DFT results

Within MS-B86bl, tetragonal AlSc$_4$Mg$_3$ (space group No. 123) is found to have a formation energy from the elements of -0.15 eV/atom. Within rev-vdW-DF2, tetragonal Sn$_3$Cd$_2$CuO$_6$ (space group No. 99) is found to have a formation energy from the elements of -1.03 eV/atom.